When SrIr6In6 (space group Immm) is calculated with r2SCAN, the ρλ figure of merit along the worst transport axis is 26.6 ×10⁻¹⁶ Ω m².

When Y2ZnSe (space group R-3m) is calculated with r2SCAN, the ρλ figure of merit along the worst transport axis is 37.0 ×10⁻¹⁶ Ω m².

When Ni7Ge4 (space group Imm2) is calculated with r2SCAN, the ρλ figure of merit along the worst transport axis is 17.6 ×10⁻¹⁶ Ω m².

We ran r2SCAN on MgMnRh2 (space group P4/mmm) and found that its ρλ figure of merit along the worst transport axis is 14.9 ×10⁻¹⁶ Ω m².

When Sc2PdAl8 (space group P4/mmm) is calculated with r2SCAN, the ρλ figure of merit along the worst transport axis is 30.2 ×10⁻¹⁶ Ω m².

When LaRh6Si3Sb (space group P-6m2) is calculated with r2SCAN, the ρλ figure of merit along the worst transport axis is 23.7 ×10⁻¹⁶ Ω m².

We ran r2SCAN on RhTeS (space group P2_1/c) and found that its ρλ figure of merit along the worst transport axis is 26.6 ×10⁻¹⁶ Ω m².

When NiCu2Au (space group I4/mmm) is calculated with r2SCAN, the ρλ figure of merit along the worst transport axis is 8.68 ×10⁻¹⁶ Ω m².